Within DFT-HSE06, the hafnium-zinc pair (Hf_Al–Zn_Al) in α-aluminum(III) oxide (in its lowest form at each charge) (remark: not checked against measurements) is found to have a relaxation volume (charge +1, Fermi level at the valence band top) of 15.0 Å³ and a relaxation volume (charge +1, Fermi level at the conduction band bottom) of 23.2 Å³. Gallium at the phosphorus position in indium monophosphide (InP) (in its lowest form at each charge) was studied in DFT-r2SCAN (remark: the spin is unsure), where its relaxation volume (charge 0) equals 8.7 Å³, its slope of the formation energy with tensile biaxial strain in the (001) plane (charge 0, minimum over orientations) equals -62 meV/%, its slope of the formation energy with tensile biaxial strain in the (001) plane (charge 0, maximum over orientations) equals -20 meV/%, its slope of the formation energy with tensile strain under uniaxial stress along [110] (charge 0, minimum over orientations) equals -31 meV/% and its slope of the formation energy with tensile strain under uniaxial stress along [110] (charge 0, maximum over orientations) equals -10 meV/%. Within DFT-HSE06, Al on Si's site next to Be on Si's site in 4H-SiC (P63mc) (in its lowest form at each charge) (remark: the pair may not be bound; not checked against measurements) is found to have a relaxation volume (charge -2, Fermi level at the valence band top) of 3.7 Å³, a relaxation volume (charge -2, Fermi level at the conduction band bottom) of 2.9 Å³, a slope of the formation energy with tensile biaxial strain in the (001) plane (charge -2, Fermi level at the valence band top) of -42 meV/%, a slope of the formation energy with tensile strain under uniaxial stress along [100] (charge -2, Fermi level at the valence band top, minimum over orientations) of -28 meV/% and a slope of the formation energy with tensile strain under uniaxial stress along [100] (charge -2, Fermi level at the valence band top, maximum over orientations) of -11 meV/%. Within DD-r2SCAN, Si on Hf's site next to Sr on Hf's site in HfO2 (Pca21) (in its lowest form at each charge) (remark: not checked against measurements) is found to have a relaxation volume (charge -2, Fermi level at the valence band top) of 10.5 Å³, a relaxation volume (charge -2, Fermi level at the conduction band bottom) of 6.9 Å³, a slope of the formation energy with tensile biaxial strain in the (001) plane (charge -2, Fermi level at the valence band top) of -202 meV/% and a slope of the formation energy with tensile strain under uniaxial stress along [100] (charge -2, Fermi level at the valence band top) of -26 meV/%.